Calculated properties

Calculations on Sr6YFe(BO3)6 (R-3) with r2SCAN+U yield a ΔHf of -3.10 eV per atom.
With r2SCAN, we obtain for a substitutionally disordered alloy of Ta0.733Ni0.267B (Cmcm) a ΔHf of -0.56 eV per atom.